Calculated properties

the first transition state in the aqueous cleavage of the Ga-O bond of Ga(OH)2(H2O)-OIn(OH)2(H2O) (a cluster model of an oxide of In, Ga, Zn or Sn, such as IGZO or ITO) by HF with H3O⁺ (3 further explicit waters, etchant at 1 mol/L, its parts already together, a path on which the metal first binds the new group; at this point: Ga-F forms) was studied in ωB97M-V/SMD//B3LYP-D4, where its Ga-O Wiberg bond order (bond to the leaving group) equals 0.48 and its Ga-F Wiberg bond order (forming bond) equals 0.17.